Simulation summary

* Σ11 (113)[1-10] symmetric tilt grain boundary of CaF2-structured CoSi2 with substitutional Mn on Si sites, solute coverage 2.13 atoms/nm²: r²SCAN closest Mn-Co approach 2.50 Å, closest Mn-Si approach 2.51 Å, dilation normal to the GB plane relative to the clean GB 0.04 Å, Mn impurity moment 3.65 μ_B